First-principles data

iron cobalt rhodium arsenide (FeCoRh2As4) (Cc)
functional: DFT-LDA
remark: doubtful: it includes the strain energy of another functional's geometry
enthalpy of mixing ΔH_mix from the Pmn21 end members CoRhAs2 and FeRhAs2: -6.571 meV/atom